DFT results

TaAsO5 (No. 129), uniaxial ε_[110] = -3.6%, ε_⊥ = 0 | r²SCAN+rVV10 | energy relative to the unstrained cell: 12.70 meV/atom | uniaxial stress, positive in tension: -9.040 GPa